O vacancy in the interfacial region between an amorphous Al2O3 film and the ZnO(11-20) substrate, site in the amorphous Al2O3 film, 3.5 Å off interface 2, CN = 3 (Al)
functional: HISS
remark: one site in one model; one charge is only metastable; not converged with the cell's size; the same calculation in HSE06 missed its lab check
transition level above valence band of ZnO (+1/0): 3.98 eV